Computed values

Formula, Space group, Method, ε∞ (HSE06)
CuFe2V3O12, P-1, "HSE06, on the structure from r2SCAN+U", 5.15
CsK2Sc(PO4)2, P-3m1, "HSE06, on the structure from r2SCAN", 2.74
K2Sb4S7, C2/c, "HSE06, on the structure from r2SCAN+rVV10", 6.33
MgInGaO4, P4_122, "HSE06, on the structure from r2SCAN", 3.58
CsCrO3F, Cc, "HSE06, on the structure from r2SCAN", 2.48
Pd3P2S8, P-3m1, "HSE06, on the structure from r2SCAN+rVV10", 5.78
Fe3CrV4O16, P2/m, "HSE06, on the structure from r2SCAN+U", 4.71
spinel Mg2GeO4, -, "HSE06, on the structure from r2SCAN", 3.10
HgAs2, P-3m1, "HSE06, on the structure from r2SCAN+D4", 12.22
Cu2SiS3, Cmc2_1, "HSE06, on the structure from r2SCAN", 6.65
BaTe2O6, Cmcm, "HSE06, on the structure from r2SCAN+rVV10", 4.00
Sr2InF7, P2_1/c, "HSE06, on the structure from r2SCAN", 2.26
beta-ZnMoO4, -, "HSE06, on the structure from r2SCAN", 4.94
PbSb2O6, P-31m, "HSE06, on the structure from r2SCAN", 3.89
LaBN2, P-1, "HSE06, on the structure from r2SCAN", 5.82
CdInAsS, R3m, "HSE06, on the structure from r2SCANh", 7.89